Simulation summary

Task: estimate the PBEsol result for NbSb2O3 (P4/mmm, no. 123) (remark: doubtful: the cell and its end members may not have kept one structure).
Answer: energy of mixing from NbO and SbO in the Pm-3m structure 187.6 meV/atom

Q: What does MACE-MPA-0 (machine-learned potential) give for Nb5SbO6 (I4/mmm, no. 139) (remark: doubtful: the cell and its end members may not have kept one structure)?
A: The energy of mixing from NbO and SbO in the Pm-3m structure is 55.53 meV/atom.